lone Cl atom on a substrate-free monolayer of hexagonal BN with one vacant B site / HSE06-D3(BJ) on r2SCAN+rVV10 geometries (remark: barely checked against measurements) / binding energy (at its deepest site, against the free atom, positive if bound): 2.52 eV / energy relative to ½ Cl2 (at its deepest site): -1.20 eV / energy relative to an adatom on the pristine sheet (at its deepest site): -2.02 eV
lone Sb atom on a substrate-free pristine 1T-HfS$_{2}$ single layer / RPBE on r2SCAN+rVV10 geometries (remark: the same calculation in r2SCAN+rVV10 missed its lab check; may not be converged) / binding energy (at its deepest site, against the free atom, positive if bound): 0.07 eV / energy relative to the free atom (at the transition state for passing through): 3.18 eV
lone Pt atom on free-standing graphene with a single C vacancy, strained by +6% biaxially / r2SCAN+rVV10 (remark: this method missed its lab check) / binding energy (at its deepest site, against the free atom, positive if bound): 8.71 eV / energy relative to the free atom (at the transition state for passing through): -7.78 eV / energy relative to bulk Pt (at its deepest site): -2.60 eV / energy relative to bulk Pt (at the transition state for passing through): -1.67 eV / energy relative to an adatom on the pristine sheet (at its deepest site): -6.44 eV / energy relative to an adatom on the pristine sheet (at the transition state for passing through): -5.50 eV
one Li adatom on defective free-standing monolayer 1T-PtSe$_{2}$ (one Pt vacancy) / rev-vdW-DF2 on r2SCAN+rVV10 geometries (remark: the same calculation in r2SCAN+rVV10 missed its lab check; a much deeper state that heals the lattice may be missing; a lower state that displaces an atom of the sheet isn't counted) / binding energy (at its deepest site, against the free atom, positive if bound): 2.65 eV / energy relative to an adatom on the pristine sheet (at its deepest site): -0.64 eV
single Ca atom on free-standing monolayer 1H-MoS$_{2}$ with one S of the top layer substituted by O / r2SCAN+rVV10 (remark: this method missed its lab check; may not be converged) / binding energy (at its deepest site, against the free atom, positive if bound): 2.66 eV / energy relative to the free atom (at the transition state for passing through): 3.81 eV / energy relative to bulk Ca (at its deepest site): -0.43 eV / energy relative to bulk Ca (at the transition state for passing through): 6.05 eV / energy relative to an adatom on the pristine sheet (at its deepest site): -0.90 eV / energy relative to an adatom on the pristine sheet (at the transition state for passing through): 5.58 eV
one Ti atom on free-standing monolayer 1H-MoSe2 with two Se vacancies, one in each face and as close as they can be / RPBE on r2SCAN+rVV10 geometries (remark: the same calculation in r2SCAN+rVV10 missed its lab check) / binding energy (at its deepest site, against the free atom, positive if bound): 4.37 eV / energy relative to the free atom (at the transition state for passing through): -2.10 eV / energy relative to an adatom on the pristine sheet (at its deepest site): -2.78 eV / energy relative to an adatom on the pristine sheet (at the transition state for passing through): -0.51 eV
Cu in Fm-3m, In-Rh pair (In on Cu's site and Rh on Cu's site), 108-site supercell, 2.63 Å apart, on lattice sites 2.53 Å apart, sharing 4 host neighbours / r2SCAN meta-GGA (remark: this method missed its lab check on indium's pairs in Cu and Ag) / binding energy (positive if they attract): 0.138 eV
single K atom on Te-deficient freestanding monolayer 1H-MoTe$_{2}$, one Te atom removed from the top surface / rev-vdW-DF2 on r2SCAN+rVV10 geometries (remark: the same calculation in r2SCAN+rVV10 missed its lab check) / binding energy (at its deepest site, against the free atom, positive if bound): 2.23 eV / energy relative to the free atom (at the transition state for passing through): 3.22 eV / energy relative to an adatom on the pristine sheet (at its deepest site): -1.03 eV / energy relative to an adatom on the pristine sheet (at the transition state for passing through): 4.43 eV